DFT results

At the HSE06 level, Pt4MoW in P4/mmm (+2.4% uniaxial strain along [001], other dimensions held) shows a mean density of states in a window of roughly ±0.2 eV centred on EF of 0.525 states/eV per atom, an E_strain of 10.69 meV atom⁻¹ and an applied uniaxial stress (σ > 0 for tension) of 9.540 GPa.
At the HISS level, Cu3Rb2KAsP in R3m shows an electron band mass of 0.47 mₑ.
According to PBEsol, VScBa2O6 in Fm-3m has an electron band mass of 0.83 mₑ.
At the r²SCAN level, Y2AlInO6 in P21/c shows a mean bond length between the Y site and its 6 nearest neighbours of 2.348 Å.
At the SevenNet-l3i5 (machine-learned potential) level, In5As3S3 in Pmm2 shows a B0 of 29 GPa.
According to MACE-MPA-0 (machine-learned potential), MoCr7 in I4/mmm has a lowest zone-center optical phonon frequency (negative if imaginary) of 156.0 cm-1.
At the LDA level, AlBNP in Pmm2 shows a mean density of states in a window of roughly ±0.2 eV centred on EF of 0.164 states/eV per atom and a mean Fermi velocity ⟨vF⟩ of 8.489 10⁵ m/s.
According to PBEsol, Nb2ScLuO8 in Cm has an atomic volume of 14 Å³/atom.
At the r²SCAN level, MoAgLiO4 in I-4 shows an atomic volume of 16 Å³/atom.
According to SevenNet-0 (machine-learned potential), RhBaSi3 in I4mm has a C44 of 26.32 GPa, a Poisson's ratio (Voigt–Reuss–Hill average) of 0.380, an aggregate compressional wave velocity VP of 4.729 km/s, a vt (polycrystal) of 2.081 km/s and a Debye temperature from elastic constants of 258.9 K.
At the r²SCAN level, Al3GaC2O2 in Fmm2 (-1.6% uniaxial strain along [010]) (remark: without LO-TO splitting) shows a top zone-centre optical mode of 825 cm-1.
At the PET-OMat-S (machine-learned potential) level, SnCa4N4 in P-1 (remark: without LO-TO splitting) shows a top zone-centre optical mode of 594 cm-1.